tetragonal GeHfSn₂O₈ (P4̄m2) by GGA-PBEsol (remark: doubtful: the cell and its end members may not have kept one structure) => ΔE_mix vs. P4̄m2 GeHf₃O₈ and P4̄m2 GeSn₃O₈ -12.45 meV atom⁻¹
tetragonal GeHf₂SnO₈ (P4̄m2) by GGA-PBEsol (remark: doubtful: the cell and its end members may not have kept one structure) => ΔE_mix vs. P4̄m2 GeHf₃O₈ and P4̄m2 GeSn₃O₈ -40.00 meV atom⁻¹